DFT results

- tin sesquioxide, $\mathrm{P_{Sn}}$ center (6-fold site) in a sheet, substituted fraction x = 1/12: r2SCAN+D3(BJ)-ATM (remark: doubtful) work function 3.34 eV
- Nb$_4$B$_2$SnGe in P$\bar{6}$m2, (11$\bar{2}$0)-oriented surface, 8.2 Å thin film: BEEF-vdW work function 4.16 eV
- MgSc$_4$Zr in P4/mmm, (101)-oriented surface, 12.4 Å thin film: rVV10 work function 3.48 eV
- TiTaCu in P4/nmm, (100)-oriented surface, 4.8 Å thin film: HSE06 work function 3.61 eV
- PtAg$_3$ in I4/mmm, (100)-oriented surface, 8.1 Å thin film: HSE12s+SOC work function 4.52 eV
- MoPt2Si2Ge, (010) film, about 9 Å thick (on the ordered crystal's own axes), with Sn for the outermost Si: HSE06 work function 4.43 eV
- LuIrAl in P$\bar{6}$2m, (10$\bar{1}$0)-oriented surface, 6.0 Å thin film: PBEsol work function 3.59 eV
- Sr2Cu in I4/mcm, (101) surface, 12.9 Å film: HSE06 work function 2.52 eV
- Sr$_3$YZn$_4$ in P4/mmm, (110)-oriented surface, 5.3 Å thin film: vdW-DF-C09 work function 1.61 eV
- ZrMnPt2 in I-4m2, (100) surface, 7.8 Å film: PBEsol work function 4.35 eV
- MoNi$_2$ in P6/mmm, (10$\bar{1}$0)-oriented surface, 10.5 Å thin film: HSE06 work function 4.90 eV
- NbNiAs, slab cut parallel to the (100) plane, ~9 Å thick, outermost As replaced by Ge: r2SCAN work function 4.81 eV
- NiCu$_4$ in I4/mmm, (101)-oriented surface, 9.9 Å thin film: HISS work function 4.32 eV
- Fe8Al2Si in C2/m, (001) surface, 10.6 Å film: PBEsol work function 4.24 eV
- Ag2CuAl2 in R-3m, (0001) surface, 10.7 Å film: PBEsol (remark: doubtful) work function 4.70 eV
- Ba5Mg in P4/mmm, (110) surface, 6.1 Å film: HISS work function 2.35 eV
- RhNiCuGa in F$\bar{4}$3m, (110)-oriented surface, 8.2 Å thin film: r2SCAN work function 4.89 eV
- SrY$_4$In$_5$ in P4/mmm, (110)-oriented surface, 10.6 Å thin film: HSE12s work function 3.49 eV
- WMn$_2$Si in Fm$\bar{3}$m, (110)-oriented surface, 8.1 Å thin film: HSE06 (remark: doubtful) work function 4.65 eV
- WCo in R-3m, (11-20) surface, 6.7 Å film: PBEsol work function 4.26 eV
- Ir$_2$Rh$_7$ in P$\bar{3}$1m, (11$\bar{2}$0)-oriented surface, 9.3 Å thin film: PBEsol work function 5.03 eV
- Mg$_3$Ir$_2$Cu in Cmmm, (100)-oriented surface, 8.6 Å thin film: mBEEF work function 3.92 eV
- La$_2$PtAl in R3m, (11$\bar{2}$0)-oriented surface, 6.8 Å thin film: HSE12 work function 3.22 eV
- Rh$_4$Co in C2/m, (001)-oriented surface, 11.2 Å thin film: LDA work function 5.05 eV